At the r2SCAN level, the Al-N pair (Al on Mo's site and interstitial N) in Mo in Im-3m (108-site supercell, 3.53 Å apart, sharing 2 host neighbours, N beside 6 Mo) (remark: not checked against measurements; the interaction reaches far, so further shells and periodic images may matter) shows a binding energy (positive if they attract) of 0.164 eV.
At the PBEsol on rescaled r2SCAN geometries level, the Cu-N pair (Cu on Al's site and interstitial N) in Al in Fm-3m (108-site supercell) (remark: not checked against measurements; takes r2SCAN's k-mesh correction, which is too large for this functional; may not be converged with the k-mesh) shows a binding energy (of the most stable configuration found, positive if they attract) of 0.036 eV.
According to PBEsol on rescaled r2SCAN geometries, the W_Cu + B_i defect complex in cubic copper in Fm-3m (108-site cell, d_pair = 2.04 Å, 4 host neighbors in common, CN(B–Cu) = 5) (remark: not checked against measurements; the lone B has another site of nearly the same energy) has a binding energy (positive if they attract) of 0.524 eV.
At the r2SCAN+rVV10 level, Ir on free-standing pristine 1L 1H-MoS2 under +4% biaxial strain (tensile) (remark: this method missed its lab check) shows a binding energy (at its deepest site, against the free atom, positive if bound) of 3.89 eV, an energy relative to the free atom (at the transition state for passing through) of -2.54 eV, an energy relative to bulk Ir (at its deepest site) of 3.69 eV and an energy relative to bulk Ir (at the transition state for passing through) of 5.04 eV.